Simulation summary

When Au4CsKP2 (I-4m2, No. 119) is calculated with r2SCAN with spin–orbit coupling, the valence-band spin-splitting energy is 0.00 meV, the spin splitting ΔCB is 0.00 meV and the conduction-band spin-splitting coefficient α is 0.29 eV Å.
When BaBiLaO6Sr (P-1, No. 2) is calculated with r2SCAN with spin–orbit coupling, the valence-band spin-splitting energy is 0.00 meV, the valence-band linear Rashba/Dresselhaus spin-splitting coefficient is 0.00 eV Å, the spin splitting ΔCB is 0.00 meV and the conduction-band spin-splitting coefficient α is 0.00 eV Å.
When F6Li2NaTl (R3, No. 146) is calculated with r2SCAN with spin–orbit coupling, the valence-band spin-splitting energy is 17 meV and the spin splitting ΔCB is 0.00 meV.
When C12H2AgBr2N4 (P-1) is calculated with r2SCAN with spin–orbit coupling, the valence-band spin-splitting energy is 0.00 meV, the valence-band linear Rashba/Dresselhaus spin-splitting coefficient is 0.00 eV Å, the spin splitting ΔCB is 0.00 meV and the conduction-band spin-splitting coefficient α is 0.00 eV Å.
When Ag2H12N4O4S (P-421c, No. 114) is calculated with r2SCAN with spin–orbit coupling, the valence-band spin-splitting energy is 0.00 meV and the spin splitting ΔCB is 0.00 meV.
When B4Ba7Se13 (C2/c, No. 15) is calculated with r2SCAN with spin–orbit coupling, the valence-band spin-splitting energy is 0.00 meV, the valence-band linear Rashba/Dresselhaus spin-splitting coefficient is 0.00 eV Å, the spin splitting ΔCB is 0.00 meV and the conduction-band spin-splitting coefficient α is 0.00 eV Å.
We ran r2SCAN with spin–orbit coupling on AsCsZn (P-6m2, No. 187) and found that its valence-band spin-splitting energy is 0.00 meV and its spin splitting ΔCB is 0.00 meV.
When KUTaS6 (P312) is calculated with r2SCAN with spin–orbit coupling, the valence-band spin-splitting energy is 130 meV, the spin splitting ΔCB is 22 meV and the conduction-band spin-splitting coefficient α is 0.08 eV Å.